At the HSE06 hybrid DFT level, a neutral Ge-on-Ti antisite (14-fold site) in Ti6IrGe2 [P-62m] (27-atom cell) shows a density of states within about 0.4 eV of the Fermi level of 0.644 states/eV per atom.
At the DFT (PBEsol) level, a neutral S-on-As antisite in tetragonal ScAsS [P4/nmm, #129] (48-atom host supercell, chemical potentials taken from the elemental phases) (remark: doubtful) shows a defect formation energy of -0.10 eV.
According to optB88-vdW, a substitutional C impurity at the O site in monoclinic Sc₅O₂ [C2/c, #15] (x_C = 25%) has a density of states within about 0.4 eV of the Fermi level of 1.127 states/eV per atom.
At the r2SCAN meta-GGA level, a neutral vacant N site in triclinic Ba₂AuN₂ [P-1, #2] (30-atom host supercell, chemical potentials taken from the elemental phases) shows a defect formation energy of 0.90 eV.
According to vdW-DF-cx, a slab model of the (10-10) surface of Mg₃Sc₃Pd₂Au (ca. 12 Å thick, in the ordered crystal's own setting) has a density of states within about 0.2 eV of the Fermi level of 0.876 states/eV per atom.
At the HSE06 hybrid DFT level, hexagonal Sr₂AgPdAu₈ [P-6m2, #187] (remark: doubtful) shows a density of states within about 0.4 eV of the Fermi level of 0.280 states/eV per atom.
According to r2SCAN meta-GGA, a neutral Si-on-Ge antisite (site 2 of 8) in monoclinic SnGe₄Si [Pm, #6] (24-atom host supercell, chemical potentials taken from the elemental phases) has a defect formation energy of 0.04 eV.
According to r2SCAN meta-GGA, a neutral Nb vacancy in TiNbMo2N4 [P-6m2] (32-atom cell, from the pure elements) (remark: doubtful: it includes the strain energy of another functional's geometry) has a defect formation energy of 3.69 eV.
According to r2SCAN+SOC, Ta substituting for Ca in CaIrAl4Si2 [P4/mmm] (1 in 4) has a density of states within about 0.4 eV of the Fermi level of 0.309 states/eV per atom.
At the r2SCAN meta-GGA level, a neutral vacant O site (next to 3 Pt) in a sheet of SnPt₂O₆ (cell size N_atoms = 27) (remark: doubtful) shows an electron affinity of 5.98 eV.
According to DFT (PBEsol), tetragonal CrBr₂ (chromium dibromide) [P4₂/mnm, #136] (remark: doubtful: it relaxed to a cell whose proportions differ from the given one's by over 8%) has an energy of formation of -0.70 eV per atom. In the lab, CrBr2 (monoclinic, C2/m) shows a formation enthalpy of -72.2 kcal/mol (298 K).
According to rVV10, a neutral Se interstitial in monoclinic ordered W₀.₇₅Mo₀.₂₅S₁.₇₅Se₀.₂₅ [Pm, #6] (24-atom host supercell, chemical potentials taken from the elemental phases) (remark: doubtful: the cells may differ in a second way, such as a distortion that only some of them made, so their differences needn't come from the stated change) has a defect formation energy of 3.02 eV.
At the r2SCAN+D3(BJ) level, trigonal Bi₄As₂Se₃ [P-3m1, #164] shows a theoretical widest gap near the Fermi level of 0.517 eV and a theoretical gap between filled and empty levels of 0.517 eV.
At the r2SCAN meta-GGA level, a substitutional Ag impurity at the Pt site in tetragonal PtZn₃ [I4/mmm, #139] (substituted fraction x = 1/9) shows a density of states within about 0.4 eV of the Fermi level of 0.205 states/eV per atom.
At the DFT (PBEsol) level, the (100) tetragonal ZrCuSi₂ surface [P4/nmm, #129] (film 5.5 angstroms in thickness) shows a mean distance to the nearest neighbour of 2.476 Å, a distance between the film's outermost nuclei of 3.721 Å and a shortest distance between two atoms of 2.314 Å.
At the DFT (PBEsol) level, a neutral vacant Mg site (8-fold site) in rhombohedral Mg₄Rh₂AuCu [R-3m, #166] (cell size N_atoms = 32) shows a density of states within about 0.4 eV of the Fermi level of 0.374 states/eV per atom.
At the HSE06 hybrid DFT level, a slab model of the (100) surface of LaPdAuGe₂ (roughly 9 angstroms thick, using the ordered phase's crystallographic axes, outermost gold atoms replaced by silver) shows a theoretical band gap of 0.00 eV.
At the HSEsol level, the (010) monoclinic Cs₂Tl₃Cl₅ surface [C2/m, #12] (film 6.8 angstroms in thickness) shows an electron affinity of 1.59 eV.
At the HSE06+D3(BJ) level, trigonal Hf₃S₄Te₂ [P3m1, #156] shows a density of states within about 0.4 eV of the Fermi level of 0.145 states/eV per atom.
At the DFT (PBEsol) level, Ag5Cu2 [I4/mmm] shows a volume of 15.1 Å³ per atom.
According to r2SCAN meta-GGA, tetragonal Fe₃Al₄ [I4/mmm, #139] has a net moment of 0.55 μB per atom.
According to WC, Bi substituting for Pb in PbRu2TiO6 [R3] (1 in 4) (remark: doubtful: it includes the strain energy of another functional's geometry) has a substitution energy of 0.33 eV.
At the r2SCAN+rVV10 level, NbCr2SeS5 [Cm] shows a density of 4.246 g/cm³, a mean distance to the nearest neighbour of 2.380 Å, a lattice constant a of 12.76 Å, a lattice constant b of 3.414 Å, a lattice constant c of 8.159 Å and a β of the conventional cell of 106.3 °.
At the DFT (PBEsol) level, a substitutional Ti impurity at the Ta site in tetragonal Ta₂Pd₉Zn [P4/mmm, #123] (substituted fraction x = 1/8) (remark: doubtful) shows a density of states within about 0.4 eV of the Fermi level of 0.216 states/eV per atom.
According to HSE06 hybrid DFT, a neutral C interstitial in CaRhN [P42/mmc] (24-atom cell, from the pure elements) (remark: doubtful: it includes the strain energy of another functional's geometry) has a defect formation energy of 1.76 eV.
At the r2SCAN meta-GGA level, a neutral Bi-on-Mn antisite in orthorhombic MnBiS₂Cl [Pnma, #62] (cell size N_atoms = 40) (remark: not the ground state) shows a net spin moment of the cell of 34 μB and a largest spin moment on one atom of 4.508 μB.
At the HISS level, monoclinic ScInGaN₃ [Cc, #9] shows a theoretical widest gap near the Fermi level of 3.972 eV and a theoretical gap between filled and empty levels of 3.972 eV.
According to mBEEF, MgGeSb2 [I-42d] (remark: doubtful: it includes the strain energy of another functional's geometry) has an energy of formation of -0.12 eV per atom.
At the PET-OMat-S (machine-learned potential) level, TaMoNb4W10 [Amm2] shows a volume of 16.7 Å³ per atom.
According to r2SCAN meta-GGA, orthorhombic Ti₆Co₂NiPd₃ [Cmmm, #65] has an elastic Debye temperature of 345.2 K.
According to DFT-LDA, a neutral vacant S site in hexagonal ordered MoS₀.₅SeTe₀.₅ [P-6m2, #187] (36-atom host supercell, chemical potentials taken from the elemental phases) (remark: doubtful: it includes the strain energy of another functional's geometry) has a defect formation energy of 3.87 eV.
According to PET-MAD-S 1.6 (machine-learned potential), neutral H at an interstitial site in monoclinic ordered Ba₀.₅Sr₁.₅Zn [C2/m, #12] (36-atom host supercell, chemical potentials taken from the elemental phases) has a defect formation energy of -0.79 eV.